crystal & space group & method & cell volume per atom [Å³ per atom] \\
\hline
monoclinic V2MnO5 & Cc & r2SCAN+U & 10 \\
monoclinic CuNiC2N4 & P21/c & r2SCAN+rVV10 & 10 \\
ScCrS3 & R-3 & DFT-r2SCAN & 19 \\
monoclinic MoTiCl6 & C2 & r2SCAN+U+rVV10 & 24 \\